DFT results

a free-standing (201) film of 7 cation layers cut from antipolar orthorhombic (Pbca) HfO2, indexed on a 10.0 × 5.2 × 5.0 Å cell, bare by r²SCAN+rVV10 (remark: not checked against measurements) → spacing between cation layers 1 and 2 (counted from the surface, mean of both faces) 1.687 Å, spacing between cation layers 2 and 3 (counted from the surface, mean of both faces) 1.755 Å, spacing between cation layers 3 and 4 (counted from the surface, mean of both faces) 1.770 Å
unsupported 5-cation-layer ZrO₂ (1̄11) slab cleaved from the monoclinic P21/c phase, HF adsorbed on both faces, 4 per 44 Å² on each by r²SCAN+rVV10 (remark: not checked against measurements) → spacing between cation layers 1 and 2 (counted from the surface, mean of both faces) 3.188 Å, spacing between cation layers 2 and 3 (counted from the surface, mean of both faces) 3.177 Å
a free-standing (010) film of 2 cation layers cut from polar orthorhombic (Pca21) Hf0.5Zr0.5O2, polar axis c, Hf and Zr in alternate planes, with 2 × (O replaced by 2 F) on each face per 27 Å² cell by r²SCAN+rVV10 (remark: not checked against measurements; it may have no barrier to the lower form; only metastable) → spacing between cation layers 1 and 2 (counted from the surface, mean of both faces) 2.351 Å
isolated TiO₂(100) slab of 8 cation layers cleaved from bulk anatase (I41/amd), 2 by 1 cell, each surface having taken up 7 HF for every 72 Å² by r²SCAN+rVV10 (remark: not checked against measurements) → spacing between cation layers 1 and 2 (counted from the surface, mean of both faces) 1.919 Å, spacing between cation layers 2 and 3 (counted from the surface, mean of both faces) 1.862 Å, spacing between cation layers 3 and 4 (counted from the surface, mean of both faces) 1.915 Å, spacing between cation layers 4 and 5 (counted from the surface, mean of both faces) 1.863 Å
free-standing wz-ZnO(101̄0) (bulk space group P6_3mc, thickness of 6 cation layers), 2 by 1 cell, each surface having taken up 5 H₂O for every 34 Å² by r²SCAN+rVV10 (remark: not checked against measurements) → spacing between cation layers 1 and 2 (counted from the surface, mean of both faces) 2.796 Å, spacing between cation layers 2 and 3 (counted from the surface, mean of both faces) 2.795 Å, spacing between cation layers 3 and 4 (counted from the surface, mean of both faces) 2.795 Å
unsupported MgO(100) film (NaCl structure, Fm-3m, 8 cation layers), 2 by 2 cell, each surface having taken up 5 H₂O for every 35 Å² by r²SCAN+rVV10 (remark: not checked against measurements) → spacing between cation layers 1 and 2 (counted from the surface, mean of both faces) 2.141 Å, spacing between cation layers 2 and 3 (counted from the surface, mean of both faces) 2.088 Å, spacing between cation layers 3 and 4 (counted from the surface, mean of both faces) 2.095 Å, spacing between cation layers 4 and 5 (counted from the surface, mean of both faces) 2.093 Å
free-standing wz-GaN(0001) (bulk space group P6_3mc, thickness of 4 cation layers), 2×2 cell, with 1 × (N³⁻ added on the positive face and N³⁻ taken off on the negative face) per 35 Å² cell by r²SCAN+rVV10 (remark: not checked against measurements) → spacing between cation layers 1 and 2 (counted from the polarization's positive face) 2.607 Å, spacing between cation layers 2 and 3 (counted from the polarization's positive face) 2.594 Å, spacing between cation layers 3 and 4 (counted from the polarization's positive face) 2.589 Å
freestanding corundum-type Al₂O₃ (α phase, R3̄c) nanosheet with (011̄2) faces and a thickness of 8 cation layers, hkl in the 4.8 × 4.8 × 13.0 Å cell setting, 1 HCl/24 Å² adsorbed on each face by r²SCAN+rVV10 (remark: not checked against measurements) → spacing between cation layers 1 and 2 (counted from the surface, mean of both faces) 1.423 Å, spacing between cation layers 2 and 3 (counted from the surface, mean of both faces) 2.075 Å, spacing between cation layers 3 and 4 (counted from the surface, mean of both faces) 1.410 Å, spacing between cation layers 4 and 5 (counted from the surface, mean of both faces) 2.058 Å